DFT results

At the ωB97X-D3(BJ) level, the product complex of the gas-phase ligand exchange Ta((CH3)3CN)(N(CH3)2)3 + SiH2I2 → Ta((CH3)3CN)(N(CH3)2)2I + SiH2IN(CH3)2 (singlet) shows a relative entropy at 298 K and 1 bar (vs. separated reactants) of -229.9 J/(mol K), a d(N–Si) of the additional bond between the reactants of 1.97 Å, a Mayer bond order for the additional inter-reactant N-Si bond of 0.58 and a q_Hirshfeld (first reactant fragment) of 0.36 e.
According to ωB97X-D3(BJ), the product-side complex on the gas-phase ligand-exchange pathway from WH3Cl2 + AlH3 to WH4Cl + AlH2Cl (total electron spin 1/2) has a relative entropy at 298 K and 1 bar (vs. separated reactants) of -143.9 J/(mol K), a d(W–Al) of the additional bond between the reactants of 2.65 Å, a Mayer bond order for the additional inter-reactant W-Al bond of 0.54, a d(W–H) of the additional bond between the reactants of 1.81 Å, a Mayer bond order for the additional inter-reactant W-H bond of 0.51 and a d(H–Al) of the additional bond between the reactants of 2.07 Å.
According to ωB97X-D3(BJ), the entrance-channel complex of the gas-phase RuF5 + HCOOH → Ru(HCOO)F4 + HF protolysis (spin quartet) has a relative entropy at 298 K and 1 bar (vs. separated reactants) of -166.6 J/(mol K), a q_Hirshfeld (first reactant fragment) of -0.21 e and a net spin population on the first reactant fragment of 2.97.
At the ωB97X-D3(BJ) level, the product-side complex on the gas-phase ligand-exchange pathway from IrCl3 + SiH(CH3)3 to IrHCl2 + SiCl(CH3)3 (triplet state) shows a relative entropy at 298 K and 1 bar (vs. separated reactants) of -160.0 J/(mol K), a q_Hirshfeld (first reactant fragment) of -0.27 e and a net spin population on the first reactant fragment of 1.99.
According to ωB97X-D3(BJ), the product complex of the gas-phase protolysis Sc(Me-amd)Cp2 + HCOOH → Sc(HCOO)Cp2 + HMe-amd (singlet; HMe-amd: N,N'-dimethylacetamidine, Me-amd: N,N'-dimethylacetamidinate) has a relative entropy at 298 K and 1 bar (vs. separated reactants) of -187.3 J/(mol K) and a q_Hirshfeld (first reactant fragment) of 0.26 e.
According to ωB97X-D3(BJ), the encounter complex in the gas-phase silyl-transfer reaction between IrCl3 and SiH2Cl2 yielding Ir(SiHCl2)Cl2 and HCl (triplet state) has a relative entropy at 298 K and 1 bar (vs. separated reactants) of -167.4 J/(mol K), a d(Ir–H) of the additional bond between the reactants of 1.61 Å, a Mayer bond order for the additional inter-reactant Ir-H bond of 0.64, a q_Hirshfeld (first reactant fragment) of -0.06 e and a net spin population on the first reactant fragment of 2.02.
According to ωB97X-D3(BJ), the product complex of the gas-phase silylation Ni(CH2CHCH2)Cp + SiHCl3 → Ni(SiCl3)Cp + CH3CHCH2 (total electron spin 0) has a relative entropy at 298 K and 1 bar (vs. separated reactants) of -173.0 J/(mol K) and a q_Hirshfeld (first reactant fragment) of 0.12 e.
According to ωB97X-D3(BJ), an intermediate in the gas-phase ligand-exchange reaction NbBr5 + BCl3 → NbBr4Cl + BBrCl2 (2S+1 = 1, both reactant-side and product-side bonds present) has a relative entropy at 298 K and 1 bar (vs. separated reactants) of -161.7 J/(mol K) and a q_Hirshfeld (first reactant fragment) of 0.19 e.
According to ωB97X-D3(BJ), the product complex of the gas-phase protolysis Mo(CH2CHCH2)Cp(CO)2 + CH3CH(CH3)OH → Mo(CH3CH(CH3)O)Cp(CO)2 + CH3CHCH2 (singlet) has a relative entropy at 298 K and 1 bar (vs. separated reactants) of -184.2 J/(mol K) and a q_Hirshfeld (first reactant fragment) of 0.26 e.
According to ωB97X-D3(BJ), the product complex of the gas-phase ligand exchange Ir(Me-amd)(CO)2 + SiH2Cl2 → IrCl(CO)2 + SiH2ClN(C(CH3)(NCH3))(CH3) (singlet; Me-amd: N,N'-dimethylacetamidinate) has a relative entropy at 298 K and 1 bar (vs. separated reactants) of -189.3 J/(mol K), a d(Ir–Si) of the additional bond between the reactants of 2.97 Å, a Mayer bond order for the additional inter-reactant Ir-Si bond of 0.26 and a q_Hirshfeld (first reactant fragment) of 0.27 e.
At the ωB97X-D3(BJ) level, the reactant complex of the gas-phase protolysis BBr(OH)2 + H2O → B(OH)3 + HBr (singlet) shows a relative entropy at 298 K and 1 bar (vs. separated reactants) of -112.9 J/(mol K) and a q_Hirshfeld (first reactant fragment) of -0.08 e.
According to ωB97X-D3(BJ), an intermediate of the gas-phase ligand exchange Hf(N(CH3)2)3Cp + AlH3 → HfH(N(CH3)2)3 + AlH2Cp (2S+1 = 1, both reactant-side and product-side bonds present) has a relative entropy at 298 K and 1 bar (vs. separated reactants) of -155.5 J/(mol K), a d(Hf–Al) of the additional bond between the reactants of 3.49 Å, a Mayer bond order for the additional inter-reactant Hf-Al bond of 0.20 and a q_Hirshfeld (first reactant fragment) of 0.18 e.